Calculated properties

a-InGaZnO₄ (low density, 5.53 g/cc), O atom (bonded to 1 In, 1 Ga and 1 Zn; 3.37 Å from the defect) at interstitial H (charge +1; as a hydroxyl; nearest metals Ga at 2.3 Å, In at 2.8 Å, In at 2.9 Å, In at 3.2 Å and In at 3.3 Å)
functional: HSE06 on r2SCAN geometries
remark: such values missed their lab check; a learned potential made the glass
C_Q(¹⁷O): 4.46 MHz